First-principles data

DFT-PBE run on MgHgZn2S4 (P3m1), neutral Cu interstitial defect (Cu_i), 32 atoms/cell finished: largest displacement of a host atom = 0.144 Å
DFT-PBE run on ZrTaB2 (R-3m), neutral Ta interstitial (Ta_i), 28 atoms/cell finished: largest displacement of a host atom = 1.753 Å
DFT-PBE run on SnSi3C4 (R3m), neutral C interstitial (C_i), 32 atoms/cell finished: largest displacement of a host atom = 0.487 Å
DFT (LDA) run on MnCoPt3Ni3 (P-4m2), neutral C interstitial, 32-atom cell finished: largest displacement of a host atom = 0.132 Å
DFT-PBE run on L11 PtCu (R-3m), neutral N interstitial, 32-atom cell finished: largest displacement of a host atom = 0.138 Å
DFT-PBE run on Ge2Si (P3m1), neutral O interstitial, 36-atom cell finished: largest displacement of a host atom = 0.531 Å
DFT-PBEsol run on copper cobalt tin sulfide (I-42m), neutral Sn interstitial (Sn_i), 32 atoms/cell finished: largest displacement of a host atom = 1.422 Å
DFT-PBEsol run on wurtzite cadmium selenide, neutral Se interstitial (Se_i), 36 atoms/cell finished: largest displacement of a host atom = 1.326 Å
DFT-PBE run on Ca2Mg4AsN3 (Cm), neutral Li interstitial defect (Li_i), 50 atoms/cell finished: largest displacement of a host atom = 0.412 Å
DFT-PBE run on TaSi3C2Ge2 (Pm), neutral Cu interstitial defect (Cu_i), 32 atoms/cell finished: largest displacement of a host atom = 0.562 Å
DFT-PBE run on ZnHgSeTe (R3m), neutral Hg interstitial (Hg_i), 28 atoms/cell finished: largest displacement of a host atom = 0.832 Å
DFT-PBE run on 2H-CuInO2 (P63/mmc), neutral O vacancy, 32-atom cell finished: largest displacement of a host atom = 0.363 Å
DFT-PBEsol run on Y3TlP4 (Pm-3m), neutral Y vacancy (V_Y), 32 atoms/cell finished: largest displacement of a host atom = 3.109 Å
DFT (r2SCAN) run on wurtzite aluminum arsenide, neutral H interstitial defect (H_i), 36 atoms/cell finished: largest displacement of a host atom = 0.452 Å
DFT (LDA) run on CoNi3Si8 (Pmmm), neutral B interstitial, 24-atom cell finished: largest displacement of a host atom = 0.413 Å
DFT (LDA) run on Pt (R-3m), neutral C interstitial, under +2.4% of biaxial strain in the (111) plane, 27-atom cell finished: largest displacement of a host atom = 0.076 Å
DFT-PBEsol run on TiCo2NiSi5 (Imm2), neutral B interstitial defect (B_i), 36 atoms/cell finished: largest displacement of a host atom = 2.713 Å
PBE+D3(BJ) run on GaTeCl (Pnnm), neutral Te interstitial (Te_i), 24 atoms/cell finished: largest displacement of a host atom = 2.038 Å
DFT-PBEsol run on tetragonal lead titanate, neutral Li interstitial defect (Li_i), 30 atoms/cell finished: largest displacement of a host atom = 0.778 Å
DFT-PBE run on cesium bromide (I4/mmm), neutral Br interstitial (Br_i), biaxial ε_∥ = -1.5% on (001), 32 atoms/cell finished: largest displacement of a host atom = 0.331 Å
DFT-PBEsol run on HfSiC2 (P63mc), neutral H interstitial defect (H_i), biaxially strained by +0.8% in the (0001) plane (ordered-cell indices), supercell of 32 atoms finished: largest displacement of a host atom = 0.837 Å
DFT-PBE run on SiC4 (R3m), neutral C vacancy (site 7 of 8), 40-atom cell finished: largest displacement of a host atom = 0.118 Å
DFT-PBEsol run on In2GaAlP4 (Pmm2), neutral Ga interstitial (Ga_i), 32 atoms/cell finished: largest displacement of a host atom = 0.112 Å
DFT-PBE run on As2Sb2SeTe5 (Cm), neutral As interstitial (As_i), 30 atoms/cell finished: largest displacement of a host atom = 1.346 Å